Calculated properties

Within SevenNet-l3i5 (machine-learned potential), CaRhP (P4₂/mmc) is found to have a lowest optical phonon frequency at Γ (imaginary shown as negative) of -102.6 cm^-1.

Ba₄CuO₅ (I4/m) was studied in MACE-MPA-0 (machine-learned potential), where its lowest optical phonon frequency at Γ (imaginary shown as negative) equals -199.7 cm^-1.

Within PET-OMat-S (machine-learned potential), Pt₃NiGe₄ (Pm) is found to have a lowest optical phonon frequency at Γ (imaginary shown as negative) of 53.06 cm^-1.

Within DFT (PBEsol), Y₃Cd₄Al₂ (C2/m) is found to have a lowest optical phonon frequency at Γ (imaginary shown as negative) of 42.35 cm^-1.